Simulation summary

compound	symmetry	theory	hole eff. mass (directional harmonic avg.) [m₀]
CaGeTe2	R-3m	TASK	0.584
B4P2AsSb	P3m1	r2SCAN	0.320